Ba3PtAu (space group C2/m, #12) by r2SCAN -> Bader volume averaged over Ba sites 31.1 Å3, Bader volume averaged over Pt sites 41.3 Å3, Bader volume averaged over Au sites 43.2 Å3
TlV2S4 (space group Imm2) by r2SCAN -> Bader volume averaged over Tl sites 30.3 Å3, Bader volume averaged over V sites 9.2 Å3, Bader volume averaged over S sites 23.4 Å3
Ce3Ru2In3 (space group C2/m, #12) by r2SCAN -> Bader volume averaged over Ce sites 23.0 Å3, Bader volume averaged over Ru sites 22.0 Å3, Bader volume averaged over In sites 28.1 Å3
La3RhGa3 (space group C2/m, #12) by r2SCAN -> Bader volume averaged over La sites 25.2 Å3, Bader volume averaged over Rh sites 24.4 Å3, Bader volume averaged over Ga sites 25.2 Å3
CsCu2I3 (space group Cmcm, #63) by r²SCAN+rVV10 -> Bader volume averaged over Cs sites 40.1 Å3, Bader volume averaged over Cu sites 15.0 Å3, Bader volume averaged over I sites 44.4 Å3
MgMn4Pd5 (space group Pmmm, #47) by r2SCAN -> Bader volume averaged over Mg sites 5.5 Å3, Bader volume averaged over Mn sites 11.6 Å3, Bader volume averaged over Pd sites 19.5 Å3
YSc2Rh (space group Cmcm) by r2SCAN -> Bader volume averaged over Y sites 21.3 Å3, Bader volume averaged over Sc sites 17.9 Å3, Bader volume averaged over Rh sites 35.7 Å3
Y2PCl2 (space group P-3m1, #164) by r²SCAN+rVV10 -> Bader volume averaged over Y sites 15.2 Å3, Bader volume averaged over P sites 29.5 Å3, Bader volume averaged over Cl sites 31.6 Å3
LaAu4Ga (space group Cmcm, #63) by r2SCAN -> Bader volume averaged over La sites 20.6 Å3, Bader volume averaged over Au sites 22.2 Å3, Bader volume averaged over Ga sites 13.6 Å3
Zn7Al6 (space group R-3m, #166) by r2SCAN -> Bader volume averaged over Zn sites 15.5 Å3, Bader volume averaged over Al sites 15.3 Å3
Zn2In3Ga4 (space group P-1, #2) by r2SCAN -> Bader volume averaged over Zn sites 17.4 Å3, Bader volume averaged over In sites 26.1 Å3, Bader volume averaged over Ga sites 20.0 Å3
Mg2ZnAl3 (space group Cm, #8) by r2SCAN -> Bader volume averaged over Mg sites 7.3 Å3, Bader volume averaged over Zn sites 31.5 Å3, Bader volume averaged over Al sites 22.3 Å3
V2O5 (vanadium pentoxide) (space group Pnma, #62) by r²SCAN+rVV10 -> Bader volume averaged over V sites 6.9 Å3, Bader volume averaged over O sites 14.6 Å3
NaCd2GaF8 (space group Cmmm, #65) by r2SCAN -> Bader volume averaged over Na sites 8.4 Å3, Bader volume averaged over Cd sites 14.6 Å3, Bader volume averaged over Ga sites 6.5 Å3, Bader volume averaged over F sites 15.2 Å3
ordered Cd0.5Zn0.5S (space group I-42d, #122) by r2SCAN -> Bader volume averaged over Cd sites 20.2 Å3, Bader volume averaged over Zn sites 13.4 Å3, Bader volume averaged over S sites 27.8 Å3
Sr2LaAu2 (space group P4/mbm) by r2SCAN -> Bader volume averaged over Sr sites 21.3 Å3, Bader volume averaged over La sites 36.1 Å3, Bader volume averaged over Au sites 38.8 Å3
UWB4 (space group Pbam, #55) by r2SCAN -> Bader volume averaged over U sites 17.1 Å3, Bader volume averaged over W sites 13.2 Å3, Bader volume averaged over B sites 8.3 Å3
AlB2-type ThAl2 by r2SCAN -> Bader volume averaged over Th sites 26.2 Å3, Bader volume averaged over Al sites 22.1 Å3
Y2CuAl (space group Fm-3m) by r2SCAN -> Bader volume averaged over Y sites 17.3 Å3, Bader volume averaged over Cu sites 24.8 Å3, Bader volume averaged over Al sites 31.3 Å3
ZrNi15Zn4 (space group P4/mmm) by r2SCAN -> Bader volume averaged over Zr sites 11.7 Å3, Bader volume averaged over Ni sites 11.6 Å3, Bader volume averaged over Zn sites 10.5 Å3
3R-tantalum carbosulfide (space group R-3m, #166) by r²SCAN+rVV10 -> Bader volume averaged over Ta sites 11.3 Å3, Bader volume averaged over C sites 11.8 Å3, Bader volume averaged over S sites 22.6 Å3
Pd5P2 (space group C2/c) by r2SCAN -> Bader volume averaged over Pd sites 15.9 Å3, Bader volume averaged over P sites 12.4 Å3
CaPt5As (space group R-3, #148) by r2SCAN -> Bader volume averaged over Ca sites 12.2 Å3, Bader volume averaged over Pt sites 19.0 Å3, Bader volume averaged over As sites 14.6 Å3
YbIrSi (space group Pnma, #62) by r2SCAN -> Bader volume averaged over Yb sites 14.4 Å3, Bader volume averaged over Ir sites 23.7 Å3, Bader volume averaged over Si sites 14.2 Å3
Li2CdHfF8 (space group I-4, #82) by r2SCAN -> Bader volume averaged over Li sites 3.1 Å3, Bader volume averaged over Cd sites 13.2 Å3, Bader volume averaged over Hf sites 9.2 Å3, Bader volume averaged over F sites 13.3 Å3
C9H11NO4S (space group P21, #4) by r²SCAN+rVV10 -> Bader volume averaged over C sites 10.0 Å3, Bader volume averaged over H sites 6.1 Å3, Bader volume averaged over O sites 16.2 Å3, Bader volume averaged over N sites 12.7 Å3, Bader volume averaged over S sites 5.5 Å3
Fe2Co3Pt2 (space group C2/m, #12) by r2SCAN -> Bader volume averaged over Fe sites 10.7 Å3, Bader volume averaged over Co sites 10.9 Å3, Bader volume averaged over Pt sites 17.6 Å3
Sc3Pd4 (space group R-3, #148) by r2SCAN -> Bader volume averaged over Sc sites 10.6 Å3, Bader volume averaged over Pd sites 22.5 Å3
Ba2AuAl7 (space group P4mm) by r2SCAN -> Bader volume averaged over Ba sites 26.2 Å3, Bader volume averaged over Au sites 35.9 Å3, Bader volume averaged over Al sites 20.6 Å3
AlH5C6OCl2 (space group P-1, #2) by r²SCAN+rVV10 -> Bader volume averaged over Al sites 4.2 Å3, Bader volume averaged over H sites 6.8 Å3, Bader volume averaged over C sites 10.7 Å3, Bader volume averaged over O sites 14.7 Å3, Bader volume averaged over Cl sites 35.7 Å3
Sr2MnN3 (space group P-1) by r2SCAN -> Bader volume averaged over Sr sites 17.3 Å3, Bader volume averaged over Mn sites 8.4 Å3, Bader volume averaged over N sites 16.5 Å3
Ag2HgF5 (space group C2/c, #15) by r2SCAN -> Bader volume averaged over Ag sites 17.0 Å3, Bader volume averaged over Hg sites 18.7 Å3, Bader volume averaged over F sites 13.5 Å3